Calculations on Ba3NbBi3O [Pnma] with HSE06 with spin-orbit coupling yield a theoretical E_gap of 0.8 eV.
With r²SCAN, we obtain for RuAgLaO₄ [#2] a theoretical E_gap of 0.6 eV.